## α-cristobalite SiO2(101) slab with single (Q3) silanols at a coverage of 4.9 nm⁻², C atom (in C16H41N4Nb; bonded to 2 H, N and C; C-N 1.46 Å, C-C 1.53 Å; one of 5 alike) of reacted Nb(NtBu)(NEt2)3 (turned into C16H41N4Nb (with H2 from the slab, on O)), surface coverage 0.61 nm⁻²
r2SCAN ΔSCF on r2SCAN+rVV10 geometries results
remark: its lab check passed, but had no case like this; other products may be lower
C 1s XPS peak position on a binding-energy scale zeroed at the adsorbate-free surface's vacuum level and calibrated with one measured line: 291.56 eV